DFT results

C2BrNO in P-1 (at 4.5 GPa) was studied in HSE06+D3, where its computed bandgap equals 3.68 eV.
CaMg3O4 in Cmmm was studied in LDA, where its V/N equals 10.1 Å³/atom.
MgGeZn2SO3 in Pmm2 was studied in PBEsol, where its elastic-constant Debye temperature TD equals 266.3 K.
Within PBEsol+DMFT, Hf2TaNbGe2 in Immm is found to have a largest persistent d-electron local moment in the paramagnet of 0.048 Bohr magnetons, an instantaneous d-shell moment (maximum over sites) of 1.688 Bohr magnetons and a mass enhancement m*/m of 1.023.
RbBrF in I4/mmm was studied in r2SCAN, where its ⟨ε∞⟩ equals 2.686, its static refractive index n(0) averaged over directions equals 1.639 and its Δn (ne − no) equals 0.412.
ordered Mo0.5W2.5Co in P-4m2 was studied in r2SCAN, where its average DOS within approximately ±0.4 eV of the Fermi level equals 0.763 states/eV per atom, its spin polarization near EF equals -20.60 %, its maximum zone-centre phonon frequency ω_max of the modelled cell equals 286.3 1/cm, its max. atomic spin moment ms equals 1.681 Bohr magnetons and its E_mix (ref. Mo3Co and W3Co, both Pm-3n) equals -1.637 meV atom⁻¹.
Mg2Cu3As in R-3m was studied in r2SCAN, where its average DOS within approximately ±0.2 eV of the Fermi level equals 0.249 states/eV per atom.
Within r2SCAN+D3(BJ), SnZrS2Te2 in Cm is found to have a heat of formation of -0.86 eV per atom.